Simulation summary

Task: estimate the LC-ωPBE-D3(BJ)/SMD//B3LYP-D4 with no outer waters result for the aqueous conversion of [Zn(C2H7NO)(OH)(H2O)]⁺ (distorted tetrahedral, singlet, ligand bound by 1 alcohol OH and 1 amine N, protonated at coordinated alcohol O) to [Zn(C2H7NO)(OH)(H2O)2]⁺ (tetrahedral, singlet, ligand bound by 1 amine N, protonated at alcohol O) (balanced by liquid water; ligand, in any protonation state: ethanolamine) (remark: not checked against measurements).
Answer: standard Gibbs energy change at 25 °C 15.0 kJ/mol

Q: What does r2SCAN + harmonic transition-state theory give for oxygen vacancy near the a-HfO2/a-InGaZn4O7 interface (1.8 Å into the amorphous InGaZn4O7 from interface 1, total charge +1, reaction: H in the O vacancy → the vacancy + H on a nearby anion) (remark: one path at one site in one model; the products have a lower arrangement; only H's modes are counted; no tunnelling; not checked against measurements)?
A: The kinetic isotope effect on the reverse rate, hydrogen over deuterium (at 125 °C) is 4.3 and the kinetic isotope effect on the reverse rate, hydrogen over deuterium (at 400 °C) is 2.5.

Task: estimate the DFT-r2SCAN result for Mn at the Σ27 (115)[1-10] symmetric tilt grain boundary in fcc Cu (one solute atom per 1.00 nm²) (remark: this method missed its lab check).
Answer: segregation energy from a substitutional site in bulk Cu (negative if bound) (most stable site) -0.30 eV

Task: estimate the r2SCAN+rVV10 result for a surface Mo atom (bonded to 10 Mo, and to I of the adsorbate; 0.1 Å above the adsorbate-free surface's top heavy atom; one of 3 alike) beside intact adsorbed EtI on bare Mo(110) surface (coverage 0.89 per nm²) (remark: at best metastable, as a reacted form is lower).
Answer: shortest bond length Mo-Mo 2.67 Å, longest bond length Mo-Mo 3.16 Å and bond length Mo-I (to the adsorbate) 2.82 Å

Q: What does LDA on r2SCAN geometries give for the antiphase boundary on (110) in gallium phosphide (GaP) [F-43m, no. 216] (after sliding sideways from the ideal structure, with 2×10²⁰ free electrons per cm³) (remark: not checked against measurements)?
A: The fault energy is 493 mJ/m².

Q: What does B2GP-PLYP-D3(BJ)//ωB97X-D3(BJ) give for the gas-phase dissociative ionization e⁻ + Hf(iPr)(OMe)3 → Hf(OMe)3⁺ + iPr + 2 e⁻ (remark: not checked against measurements)?
A: The thermochemical threshold energy at 0 K is 8.87 eV.

Task: estimate the scalar-relativistic r2SCAN result for an isolated neutral Cr–Ge atom pair (lowest electronic state found, head-on collision, by centre-of-mass energy) (remark: not checked against measurements).
Answer: distance of closest approach (at 1000 eV) 0.535 Å and distance of closest approach (at 3000 eV) 0.3778 Å

Task: estimate the r2SCAN+rVV10 result for the etch step (*Si)2(*SiCl)Si• + CH3F(g) → (*Si)2(*SiCl)SiF + CH3(g) (the dangling bond taking F from CH3F) on silicon (100) surface in the 2×1 reconstruction with one chlorine atom at each end of every dimer (1.18 nm² cell).
Answer: zero-point correction to the activation barrier (from the adsorbed state) -0.06 eV, zero-point correction to the transition-state energy (relative to the separated reactants) -0.04 eV, zero-point correction to the adsorption energy before reaction 0.02 eV and zero-point correction to the reaction energy (from the separated reactants to the separated products) -0.18 eV

Task: estimate the collision-limit rate theory on CCSD(T)//ωB97X-D3(BJ) result for the homogeneous gas-phase protolytic reaction between ZnCl2 and CH3OH producing Zn(CH3O)Cl and HCl (remark: the same calculation in ωB97M-V missed its lab check on rates; no saddle was found, and the real rate may be far lower).
Answer: log10 of an upper bound on the rate constant in cm³ molecule⁻¹ s⁻¹ (100 °C, high-pressure limit) -21.9, log10 of an upper bound on the rate constant in cm³ molecule⁻¹ s⁻¹ (200 °C, high-pressure limit) -19.1, log10 of an upper bound on the rate constant in cm³ molecule⁻¹ s⁻¹ (300 °C, high-pressure limit) -17.4 and log10 of an upper bound on the rate constant in cm³ molecule⁻¹ s⁻¹ (400 °C, high-pressure limit) -16.1

Task: estimate the rev-vdW-DF2 result for interstitial vanadium inside the layer in free-standing monolayer 2H-WS2 (remark: the same atoms are lower as another defect; such values missed their lab check).
Answer: transition level above valence band (+1/0) 0.07 eV, transition level below conduction band (+1/0) 1.79 eV, transition level relative to the vacuum level (+1/0) -5.86 eV, transition level above valence band (0/-1) 1.06 eV, transition level below conduction band (0/-1) 0.81 eV and transition level relative to the vacuum level (0/-1) -4.87 eV

Q: What does RPBE//r2SCAN+rVV10 give for the etch reaction HfF4(s) + 3 C2H6(g) → HfF(C2H5)3(g) + 3 HF(g) of crystalline HfF4 [C2/c] (remark: only r2SCAN+rVV10 has a lab check's verdict)?
A: The overall reaction energy per atom removed is 7.96 eV.

Q: What does CCSD(T)//PBE0-D3(BJ) give for the gas-phase reaction GeCl3(NiPr2) → GeCl3(NHiPr) + propene (remark: not checked against measurements)?
A: The activation enthalpy at 298 K (one step) is 277.7 kJ/mol.